r²SCAN + T-matrix and Boltzmann transport predicts that a bismuth substitutional on carbon in 4H-silicon carbide (polytype 4H, site C_h, q = +1, N<sub>def</sub> = 1E20 cm^-3, carrier scattering excluded) (remark: this method missed its lab check on dopants that give free carriers; the defect's scattering is probably a little low) has a mean phonon-defect scattering rate from the force-constant change alone (2 THz) of 0.11 ns⁻¹, a mean phonon-defect scattering rate from the force-constant change alone (3 THz) of 0.56 ns⁻¹, a mean phonon-defect scattering rate from the force-constant change alone (4 THz) of 2.0 ns⁻¹, a mean phonon-defect scattering rate from the force-constant change alone (6 THz) of 17 ns⁻¹, a mean phonon-defect scattering rate from the force-constant change alone (8 THz) of 190 ns⁻¹ and a mean phonon-defect scattering rate from the force-constant change alone (12 THz) of 99 ns⁻¹.
harmonic transition-state theory on optB88-vdW//rev-vdW-DF2 gives the surface reaction between WBr5* and BH2* giving WBr4* and BH2Br* on tungsten (110) (remark: the same calculation in rev-vdW-DF2 missed its lab check on barriers; only an estimate, as no saddle converged) a log10 of the forward rate constant in s⁻¹ (200 °C, per site at unit coverages) of 11.4, a log10 of the forward rate constant in s⁻¹ (300 °C, per site at unit coverages) of 11.8, a log10 of the forward rate constant in s⁻¹ (400 °C, per site at unit coverages) of 12.1 and a log10 of the backward rate constant in s⁻¹ (300 °C, per site at unit coverages) of 10.7.
r²SCAN-D4//PBE0-D3(BJ) predicts that the gas-phase reaction PtBr4 → PtBr3 + Br (remark: not checked against measurements; the functionals disagree widely; a ground state's spin is unsure) has a bond dissociation enthalpy at 298 K of 184.3 kJ/mol.
r²SCAN predicts that Hf on Rh's site in Rh in Fm-3m has a Bader charge of Hf of 1.77 e, a magnetic moment of Hf of 0.0 μB, a relaxation volume of 5.7 Å³ and a shortest Hf-Rh distance of 2.72 Å.
LAK on r²SCAN geometries gives a Ga atom (bonded to 5 O; 3.94 Å from the defect) at interstitial H (charge -1; as H on metal; nearest metals In at 1.9 Å, In at 2.0 Å, Zn at 2.8 Å, In at 2.9 Å and Ga at 3.2 Å) in amorphous indium gallium zinc oxide with an atomic ratio of In:Ga:Zn = 1:4:1 (remark: such values missed their lab check; a learned potential made the glass; usually not the lowest form at this charge) a quadrupole coupling C_Q of ⁷¹Ga of 15.4 MHz.
LDA on rescaled PBEsol geometries gives the crystal surface cut parallel to the (7 -1 1) plane of cubic aluminum (Al) in Fm-3m, no. 225 (vicinal to (100), no surface reconstruction) (remark: not checked against measurements) a work function of 4.37 eV.
r²SCAN+rVV10 gives polar o-ZrO<sub>2</sub> with 3.12% of the cations replaced by Sr and 1.56% of the O sites left vacant as compensation (Zr<sub>31</sub>SrO<sub>63</sub> SQS (one configuration), (001) film strained biaxially by -3%, collective polarization reversal with role reversal of polar and spacer layers) a mean travel of the anions relative to the cations of 0.585 Å and an effective charge of an anion over its travel of -2.08 e.
HISS gives one absorbed water molecule (undissociated or split into a hydroxyl pair) in amorphous InGaZnO<sub>4</sub> at a reduced mass density of 4.75 g/cm³ (at a site beside a void where it rests at charge 0 as two hydroxyls, with O bonded to Ga at 1.89 Å, Ga at 2.19 Å, and O bonded to Zn at 1.88 Å, In at 2.20 Å, Fermi level at the conduction band minimum, against water vapour) (remark: a learned potential made the glass; not checked against measurements, and a related check on crystals missed; without dispersion; one site in one model; includes a lasting rearrangement of the glass) a formation energy (charge 0) of -1.43 eV.
TASK on r²SCAN geometries predicts that GaN:Sn (P63mc, [Sn] = 1.2×10²¹ cm⁻³, 2.78% of Ga sites) (periodically doped with neutral impurities, r2SCAN cell parameters from before doping, excluding SOC) (remark: not checked against measurements) has a number of free electrons per dopant of 1.
PBEsol ΔSCF on r²SCAN+rVV10 geometries predicts that a surface Si atom (bonded to 3 Si, and to Hf of the adsorbate; 0.1 Å below the adsorbate-free surface's top heavy atom; one of 2 alike) beside intact adsorbed HfCl4 on unpassivated silicon (100) in the p(2×2) tilted-dimer structure (surface coverage 0.85 nm⁻²) (remark: its lab check passed, but had no case like this; at best metastable, as a reacted form is lower) has a core-level Si 2p3/2 binding energy (from the vacuum level of the adsorbate-free surface, calibrated to one measured line) of 103.98 eV and a core-level Si 2p3/2 binding-energy shift (relative to the substrate's own line) of -0.36 eV.
rev-vdW-DF2//r²SCAN+rVV10 predicts that the reaction SiH2Cl2(g) → SiHCl2* + H* (dissociative adsorption; SiHCl2 goes to the P atom and H to the Si atom) at the two atoms of one dimer (bare Si and bare P) on clean Si(001)-2x1 (periodic surface cell, 2.36 nm²) (remark: not checked against measurements) has an adsorption energy before reaction (negative if bound) of -0.47 eV and a reaction energy (from the separated reactants to the product) of -1.47 eV.
r²SCAN+rVV10 predicts that the band of the antisymmetric Hf-O stretch of O bonded to three Hf (mixed with the bend of OH bonded to three Hf; skeletal bend at Hf bonded to six O; the highest in wavenumber of 3 such; one mode per cell) at the reacting site after the step O-H* + HfCl4 → O-HfCl3* + HCl on hydroxylated m-HfO<sub>2</sub>(001) with 7.6 bridging OH/nm² (supercell cross-section 1.1 nm²) (remark: not checked against measurements; the product may have lower forms) has an infrared intensity (per cell, field normal to the surface) of 120 km/mol.
r²SCAN gives an In atom (neighbours O at 2.11, 2.18, 2.18, 2.39, 2.40 and 2.44 Å; nearest metal Zn at 3.06 Å; 2.57 Å from the defect) at an O vacancy (charge +2; the missing O was bonded to 2 In, 1 Ga and 1 Zn; nearest metals Ga at 2.1 Å, Zn at 2.4 Å, In at 2.4 Å, In at 2.6 Å and Ga at 3.2 Å) in amorphous In-Ga-Zn oxide (In:Ga:Zn = 2:1:2) (remark: such values missed their lab check, which had only other elements; a learned potential made the glass) a quadrupole coupling C_Q of ¹¹⁵In of -270 MHz and a field-gradient asymmetry η of 0.70.
r²SCAN+rVV10 predicts that GeH4 adsorbed on Ru(0001), with a quarter layer of O in hcp hollows (2×2) (coverage 0.99 per nm², reacted: split into GeH3 (on Ru) and H (on Ru), 1 Ge-H bond opened) (remark: not checked against measurements) has a reactive adsorption energy from the gas (negative if exothermic) of -2.05 eV.
optB88-vdW//rev-vdW-DF2 predicts that the dissociation of SiH<sub>3</sub>N(CH<sub>3</sub>)<sub>2</sub>* into SiH<sub>2</sub>N(CH<sub>3</sub>)<sub>2</sub>* and H* on Si-terminated hexagonal MoSi<sub>2</sub>(10-11) (remark: the same calculation in rev-vdW-DF2 missed its lab check) has an activation barrier from the adsorbed reactant of 0.63 eV and an energy of the transition state relative to the gas-phase reactant of -0.13 eV.
r²SCAN+rVV10 predicts that a free-standing Hf<sub>0.5</sub>Zr<sub>0.5</sub>O<sub>2</sub> slab (parent phase: polar orthorhombic Pca21, orientation: (111), cation layers: 8) (P along c, Hf and Zr ordered on alternate planes, F substituted for 4 O per 45 Å² on each face, 2 F per O removed) (remark: not checked against measurements) has a change from the bulk in the spacing between cation layers 1 and 2 (counted from the polarization's positive face) of 7.0 %, a change from the bulk in the spacing between cation layers 2 and 3 (counted from the polarization's positive face) of 0.1 %, a change from the bulk in the spacing between cation layers 3 and 4 (counted from the polarization's positive face) of 0.4 %, a change from the bulk in the spacing between cation layers 4 and 5 (counted from the polarization's positive face) of 0.5 %, a change from the bulk in the spacing between cation layers 5 and 6 (counted from the polarization's positive face) of 0.6 % and a change from the bulk in the spacing between cation layers 6 and 7 (counted from the polarization's positive face) of 1.2 %.
RPBE gives an isolated copper adatom on the (0001) surface of titanium subjected to 1.5% tensile biaxial strain (remark: not checked against measurements) a hopping diffusion barrier in the easiest direction of 0.031 eV.
LAK on r²SCAN geometries predicts that an O atom (bonded to 3 In; 3.80 Å from the defect) at interstitial H (charge +1; as a hydroxyl; nearest metals In at 2.5 Å, In at 2.6 Å, Ga at 2.6 Å, In at 2.6 Å and In at 2.7 Å) in amorphous In-Ga oxide (In:Ga = 2:1) (remark: such values missed their lab check; a learned potential made the glass; the sign means little, as η is near 1) has a quadrupole coupling C_Q of ¹⁷O of -1.69 MHz.
r²SCAN gives an O atom (bonded to 1 Ga and 3 Zn; 3.85 Å from the defect) at interstitial H (charge +1; as a hydroxyl; nearest metals Ga at 2.3 Å, Zn at 2.4 Å, Ga at 3.3 Å, Zn at 3.3 Å and Zn at 3.4 Å) in amorphous indium gallium zinc oxide with an atomic ratio of In:Ga:Zn = 1:3:2 (remark: such values missed their lab check; a learned potential made the glass; the sign means little, as η is near 1) a quadrupole coupling C_Q of ¹⁷O of 1.96 MHz and a field-gradient asymmetry η of 0.99.
PBE0-D3(BJ)/SMD//B3LYP-D4 gives the Ge(OSiH<sub>3</sub>)<sub>3</sub>-SiH<sub>3</sub> + CH3C(O)OOH reaction in water (Ge–Si bond oxidation, cluster model of SiGe under native oxide) (3 additional explicit water molecules, 1 M etchant, stepwise oxidation) (remark: this method missed its lab check; ωB97M-V's barriers for Ge and SiGe are far above those from measured etch rates) a Gibbs energy barrier at 25 °C (largest rise from the reactants or any minimum reached first) of 44.6 kJ/mol and a log10 of the Eyring rate per bond in s⁻¹ (25 °C, 1 mol/L of etchant) of 5.0.
ωB97M(2)//PBE0-D3(BJ) predicts that the gas-phase reaction AlH2(iPr-amd) → AlH2(CH3) + CH3CH(CH3)NC(CH3)NCHCH3 (iPr-amd: N,N'-diisopropylacetamidinate) (remark: the same calculation in ωB97M-V missed its lab check) has a reaction enthalpy at 298 K of 271.5 kJ/mol.
scalar-relativistic ωB97M-V gives the isolated neutral N–Lu diatomic system (b = 0 trajectory on the lowest electronic state found, as a function of relative translational energy) (remark: not checked against measurements) a distance of closest approach (at 1 eV) of 1.416 Å, a distance of closest approach (at 3 eV) of 1.355 Å, a distance of closest approach (at 10 eV) of 1.224 Å, a distance of closest approach (at 30 eV) of 1.052 Å, a distance of closest approach (at 100 eV) of 0.844 Å and a distance of closest approach (at 300 eV) of 0.654 Å.
HSE predicts that a sulfur substitutional on arsenic in cubic gallium(III) arsenide (remark: this method missed its lab check) has a highest stable charge of 1 e and a lowest stable charge of 0.00 e.
rev-vdW-DF2 on r²SCAN+rVV10 geometries gives lone yttrium atom on a free-standing one-layer 1T-SnS<sub>2</sub> membrane with two S vacancies, one in each face and as near each other as possible (remark: not checked against measurements; a trap on the path costs more to leave) a barrier to pass through the sheet from where it lands of 1.03 eV.
harmonic transition-state theory on RPBE//rev-vdW-DF2 gives the elementary step CCHCC* → CHC* + C2* on IrAl(110) with mixed Al/Ir termination a log10 of the forward rate constant in s⁻¹ (200 °C) of -0.2, a log10 of the forward rate constant in s⁻¹ (300 °C) of 2.0, a log10 of the forward rate constant in s⁻¹ (400 °C) of 3.6 and a log10 of the backward rate constant in s⁻¹ (300 °C, per site at unit coverages) of 2.1.
r²SCAN gives cubic germanium (Ge) in Fd-3m, no. 227 (uniaxial deformation normal to the (111) planes, Poisson effect suppressed) an in-plane normal stress (along [1-10], at the highest stress, positive in tension) of 1.79 GPa, an in-plane normal stress (perpendicular to [1-10] in the plane, at the highest stress, positive in tension) of 1.79 GPa, a shortest Ge-Ge distance (among the unstrained crystal's neighbours, at the highest stress) of 2.52 Å and a longest Ge-Ge distance (among the unstrained crystal's neighbours, at the highest stress) of 2.88 Å.
r²SCAN on PBEsol geometries predicts that atomic site-swapping disorder in cubic lithium aluminide (LiAl) in Fd-3m, no. 227 (chemical long-range order 0.75 on a scale from 0 for random to 1 for ordered) has a rough share of the projected density of states at the Fermi level (on Li) of 31 % and a rough share of the projected density of states at the Fermi level (on Al) of 69 %.
HSE gives H_i (intralayer) in free-standing monolayer 2H-WS<sub>2</sub> a most stable charge with Fermi level in mid gap of 1 e, a highest stable charge of 1 e and a lowest stable charge of 0.00 e.
r²SCAN+rVV10 with PBEsol's Born charges and ε∞ gives SrTiO<sub>3</sub> perovskite ((110) film clamped to the lattice of CaRuO3, space group Imm2, pseudocubic axes a ≤ b, single domain at 0 K and fixed strain) (remark: this method missed its lab check; a very soft mode makes the permittivity uncertain normal to the film; functionals disagree over twofold along one direction; functionals disagree on whether it's polar; the cell is polar, so this may be a frozen ferroelectric's response; omits the quantum motion that keeps real SrTiO3 non-polar) a mean static permittivity of 590, a static permittivity normal to the film of 1220, a static permittivity along a of 830, a static permittivity along b of 840 and a static permittivity along c of 112.
HSE gives a cerium substitutional on tungsten in 2H-tungsten diselenide (remark: not checked against measurements) a highest stable charge of 0.00 e and a lowest stable charge of -2 e.
optB88-vdW//rev-vdW-DF2 predicts that the (021) face of orthorhombic zirconium disilicide (ZrSi<sub>2</sub>) in Cmcm, no. 63 (outer planes as cut: Si/Si/Zr/Zr at depths of 0.0/0.4/1.0/1.3 Å, axes: 3.7 × 14.8 × 3.7 Å) (remark: not checked against measurements) has a surface energy of 1.50 J/m2.
ωB97M-V/C-PCM//B3LYP-D4 gives the solution-phase reaction H<sub>2</sub>O<sub>2</sub> + Ga(OH)<sub>2</sub>(PH<sub>2</sub>)(H<sub>2</sub>O) → H<sub>2</sub>O + Ga(OH)<sub>2</sub>(OPH<sub>2</sub>)(H<sub>2</sub>O) (solvent: water) (solutes in molecular (undissociated) form, 1 M in pure water, implicit solvation only) (remark: checked against only a few measurements) a Gibbs energy of reaction at 25 °C of -336.1 kJ/mol.